| formula | system | theory | remark | result |
|---|---|---|---|---|
| amorphous Ga-Zn mixed oxide with a molar Ga-to-Zn ratio of 1:1 | Zn atom (bonded to 4 O; 2.65 Å from the defect) at interstitial H (charge -1; as a hydroxyl; nearest metals Ga at 2.4 Å, Ga at 2.6 Å, Zn at 2.7 Å, Ga at 2.8 Å and Ga at 2.8 Å) | HSE06 on r2SCAN geometries | such values missed their lab check; a learned potential made the glass; metals trap two of the electrons; the sign means little, as η is near 1 | quadrupole coupling C_Q of ⁶⁷Zn -25.9 MHz |
| amorphous In-Zn mixed oxide with a molar In-to-Zn ratio of 1:1 | Zn atom (bonded to 5 O at 2.00 to 2.17 Å), defect-free, quenched sample 6 | DFT-r2SCAN | such values missed their lab check; a learned potential made the glass; the sign means little, as η is near 1 | quadrupole coupling C_Q of ⁶⁷Zn -16.6 MHz; field-gradient asymmetry η 0.90 |